At the r2SCAN level, a 2D sheet of Cr2MnO8 in P-3, No. 147 (1 layer) (remark: doubtful: it includes the strain energy of another functional's geometry) shows a formation energy from the elements of -1.7 eV per atom.

At the WC level, the (110) surface of Cs2KNiF6 in Fm-3m (6.3 Å film) shows a calculated band gap of 0.5 eV.

At the r²SCAN+rVV10 level, the neutral cobalt self-interstitial (Co_i) in CaCoF5 in C2/c, No. 15 (28-atom cell) (remark: not the ground state) shows a net magnetic moment of the simulation cell (spin only) of 17 μB and a maximum spin magnetic moment on a single atom of 3.063 μB.

At the PET-OMat-S (machine-learned potential) level, CrPt3Ru2 in Amm2, No. 38 shows a formation energy from the elements of -0.1 eV per atom.

According to PBEsol, a (001) slab of OTi3Zn2 in P4132, No. 213 (5.1 Å film) has a workfunction of 3.7 eV.

At the AM05 level, a tantalum atom occupying a tellurium lattice site (Ta_Te) in a sheet of Se2Te (1 in 16) shows a calculated largest Eg near the Fermi energy of 0.524 eV and a calculated HOMO-LUMO energy gap ΔEHL of 0.000 eV.

According to SevenNet-0 (machine-learned potential), a neutral scandium-on-ruthenium antisite defect (Sc_Ru) (site 2 of 3) in GeRu5Sc6 in Immm, No. 71 (24-atom cell, from the pure elements) has a formation enthalpy of 1.3 eV.

At the r2SCAN level, the neutral zirconium vacancy (V_Zr) in Ir3MoZr4 in I4/mmm, No. 139 (32-atom cell) shows a density of states within about 0.4 eV of the Fermi energy of 0.430 states/eV per atom.

At the r²SCAN+D3(BJ) level, Sb2OS2 in P4/nmm shows a strong-absorption onset (α = 10 μm⁻¹) of 0.748 eV, a reflectivity at 589 nm of 51.78 %, an index of refraction at 589 nm of 3.243, an imaginary refractive index (589 nm) of 2.983, an index of refraction at 193 nm of 1.188 and an imaginary refractive index (193 nm) of 2.302. In experiments on Sb2OS2 (kermesite, P-1), the refractive index is 2.75 (at 589 nm, anisotropic crystal).

At the r2SCAN level, a (11-20) slab of IO6RhSr in P312, No. 149 (5.2 Å film) shows a surface energy σ of 0.9 J m-2.

At the PBEsol level, a neutral Ga-on-Pd antisite (9-fold site) in Y3Pd4Ga4 in C2/m (33-atom cell, from the pure elements) shows a formation enthalpy of 0.4 eV.

At the revTPSS level, S4SnZn2 in P-42m, No. 111 shows a volume of 22 Å³ per atom.

According to PET-OMat-S (machine-learned potential), a manganese atom occupying a tungsten lattice site (Mn_W) in As2W in C2/m, No. 12 (1 in 12) has a substitution energy of 0.1 eV.

At the LDA level, a tungsten atom occupying a cobalt lattice site (W_Co) (12-fold site) in Al5Co2 in P63/mmc, No. 194 (1 in 8) (remark: doubtful: it includes the strain energy of another functional's geometry) shows a substitution energy of 2.4 eV.

According to r2SCAN, AgCu3Ni in Cm, No. 8 has a volume of 13 Å³ per atom.

According to r²SCAN+D3(BJ)-ATM, the (001) surface of VAlF5 in Immm (7.6 Å film) has a magnetic moment of 0.4 μB per atom.

According to BEEF-vdW, a zirconium atom occupying a hafnium lattice site (Zr_Hf) in Al2HfTi in P4/mmm, No. 123 (1 in 8) has a density of states within about 0.4 eV of the Fermi energy of 0.815 states/eV per atom.

According to HSE06, Cl substituting for O (5-fold site) in NaLiCO3 in P-62m (1 in 18) has a substitution energy of 3.8 eV.

At the r2SCAN level, a neutral zirconium-on-cobalt antisite defect (Zr_Co) (site 4 of 4) in Co8NbZr3 in Cm, No. 8 (36-atom cell) shows a maximum host-atom displacement of 0.205 Å.

According to r2SCAN, the (100) surface of Ti8Ta in I4/mmm (8.7 Å film) has a mean nearest-neighbor separation of 2.808 Å, a slab thickness between the outermost nuclei of 7.106 Å and a shortest interatomic distance d_min of 2.762 Å.

According to HSE06, Ba4Bi2S in I4/mmm, No. 139 has a mass per unit volume of 5.295 g/cc, a mean nearest-neighbor separation of 3.183 Å, a unit-cell parameter a of 5.830 Å, a cell parameter along the c axis of 18.44 Å and an average distance from Ba to its 2 nearest neighbors of 3.149 Å.

According to v2-sregTM, Ba4Mg3 in I4/mmm has a density of states within about 0.2 eV of the Fermi energy of 0.892 states/eV per atom.

According to r2SCAN, a barium atom occupying a strontium lattice site (Ba_Sr) in CoGa5Sr in P4/mmm, No. 123 (1 in 4) has a density of states within about 0.4 eV of the Fermi energy of 0.421 states/eV per atom.

According to r²SCAN+D3(BJ), Nb6SeS3 in Amm2 has a density of states within about 0.4 eV of the Fermi energy of 0.520 states/eV per atom and an alloy formation enthalpy from the I4/mmm parent compounds Nb3Se2 and Nb3S2 of 4.446 meV atom⁻¹.